Simulation summary

Ba2La2Mn4O11 (Cmmm) (double counting: fixed, kelvin: 600) was studied in PBEsol+DMFT at 600 K with a fixed double counting, where its magnetic-ion character at the poorer band edge in DMFT, set to 0 if gapless or if a wide band determines the gap equals 55 %.